Simulation summary

| compound | symmetry | system | theory | remark | result |
|---|---|---|---|---|---|
| Pd2Pt2Co(110) surface | I4/mmm, tetragonal | 5.7 Å slab | DFT (PBEsol) | - | net moment 0.65 μB/atom |
| M-gadolinium niobate | - | substitutional Hf on the Nb site, 1 in every 4 substituted | r2SCAN meta-GGA | - | net spin moment of the cell 27 μB; largest spin moment on one atom 6.927 μB |
| HfTiNbPd | P4mm | (110) surface, 11.5 Å film | HSE06 hybrid DFT | - | computed band gap 0.00 eV |
| Fe3Sc2Si | P6_3/mmc, hexagonal | - | r2SCAN meta-GGA | - | density of states within about 0.4 eV of the Fermi level 0.731 states/eV per atom; spin polarisation near the Fermi level -37.39 %; largest spin moment on one atom 2.361 μB |
| MoWSSe3 | P2/m, monoclinic | 2D form, 1L | optB88-vdW | doubtful: it includes the strain energy of another functional's geometry | energy of formation -0.61 eV/atom |
| La4Ca3(101) surface | I4/mmm, tetragonal | 3.7 Å slab | r2SCAN meta-GGA | doubtful: the cells may differ in a second way, such as a distortion that only some of them made, so their differences needn't come from the stated change | density of states within about 0.2 eV of the Fermi level 1.413 states/eV per atom |
| HfSc2Ge2 | P4/mbm, tetragonal | - | PET-OMAD-S (machine-learned potential) | - | shear modulus (Hill average) 61.28 GPa; Young's modulus (Hill average) 151.2 GPa; elastic constant C11 201.2 GPa; elastic constant C12 44.65 GPa; elastic constant C13 62.76 GPa; elastic constant C33 122.9 GPa |
| AgNiCo2 | I4/mmm, tetragonal | - | EAM (force field) | without LO-TO splitting | top optical phonon 259 cm-1 |
| Cu7Ni3(010) surface | C2/m, monoclinic | 3.5 Å slab | HSE06 hybrid DFT | - | density of states within about 0.2 eV of the Fermi level 0.364 states/eV per atom |
| KSrBi | - | (10-10) film, about 10 Å thick, with As for the outermost Bi | r2SCAN meta-GGA | - | work function 3.21 eV |
| In2GaAsSb2 | I-4m2 | (100) surface, 11.0 Å film | r2SCAN meta-GGA | - | surface energy 0.51 J/m2 |
| Ga2AlAs3 | P3m1 | neutral Al-on-As antisite (site 5 of 6), 36-atom cell, from the pure elements | MS2 | doubtful: it includes the strain energy of another functional's geometry | defect formation energy 2.70 eV |
| Bi4As2S3 | P-3m1 | Se substituting for As, 1 in 8 | PET-MAD-S 1.6+D3(BJ) (machine-learned potential) | - | substitution energy -0.84 eV |
| RuSrSi3 | I4mm, tetragonal | substitutional As on the Si site (4-fold site), 1 in every 27 substituted | r2SCAN+D3(BJ)-ATM | - | density of states within about 0.4 eV of the Fermi level 0.466 states/eV per atom |
| Ti2Zr2GeSi | P4mm, tetragonal | - | r2SCAN meta-GGA | - | lattice constant a 3.812 Å; lattice constant c 7.379 Å |
| GaZr4Si | I422, tetragonal | - | DFT (PBEsol) | - | volume 19.3 Å³/atom |
| ZnCaAsCl | - | substitutional Te on the Cl site in a sheet, 1 in every 8 substituted | DFT (PBEsol) | doubtful | work function 4.98 eV |
| Co2Ni2PdSi10 | Imm2 | - | r2SCAN meta-GGA | - | computed band gap 0.00 eV |
| SrSO3 (strontium sulfite) | P2_1/m, monoclinic | (010) surface plane, 5.3 Å slab | DFT (PBEsol) | - | surface energy 0.53 J/m2 |
| Al6Cu3Mn | P3m1, trigonal | - | HSE06 hybrid DFT | - | density of states within about 0.2 eV of the Fermi level 0.213 states/eV per atom; spin polarisation near the Fermi level -16.99 %; largest spin moment on one atom 3.175 μB |
| NiFr2Cl6(110) surface | Fm-3m, cubic | 10.9 Å slab | DFT (PBEsol) | - | electron affinity 5.91 eV |
| Hf6C3N2O(100) surface | C2/m, monoclinic | 20.5 Å slab | DFT-LDA | doubtful: it includes the strain energy of another functional's geometry | surface energy 2.31 J/m2 |
| Hf4SiN3 | P6_3/mmc, hexagonal | neutral Si interstitial, supercell of 48 atoms | r2SCAN meta-GGA | - | density of states within about 0.4 eV of the Fermi level 0.350 states/eV per atom |
| TaTi2ZrN4 | P2/m, monoclinic | substitutional Pb on the Zr site, 1 in every 4 substituted | r2SCAN+SOC | - | substitution energy 8.23 eV |